Simulation summary

TiSnS4 (P3m1) by r²SCAN+D3(BJ) (remark: without LO-TO splitting) => highest phonon wavenumber at q = 0 (without LO–TO splitting) 381 cm^-1
AlYGaSn (Pmmm) by MACE-MPA-0 (machine-learned potential) (remark: without LO-TO splitting) => highest phonon wavenumber at q = 0 (without LO–TO splitting) 214 cm^-1
Ti2Ge (P4/nmm) by PBEsol (remark: without LO-TO splitting) => highest phonon wavenumber at q = 0 (without LO–TO splitting) 353 cm^-1
LiAgAl2Te4 (I-4) by LDA (remark: without LO-TO splitting) => highest phonon wavenumber at q = 0 (without LO–TO splitting) 344 cm^-1
Cd3PBrI2 (Pm) by PBEsol (remark: without LO-TO splitting) => highest phonon wavenumber at q = 0 (without LO–TO splitting) 348 cm^-1
ZrAgGa2 (P4/mmm), under biaxial strain of +3% in the (001) plane by SOGGA (remark: without LO-TO splitting) => highest phonon wavenumber at q = 0 (without LO–TO splitting) 220 cm^-1
stannite Cu2HgGeTe4 (I-42m) by r²SCAN (remark: without LO-TO splitting) => highest phonon wavenumber at q = 0 (without LO–TO splitting) 221 cm^-1
RbCuO (I4/mmm) by PBEsol (remark: without LO-TO splitting) => highest phonon wavenumber at q = 0 (without LO–TO splitting) 604 cm^-1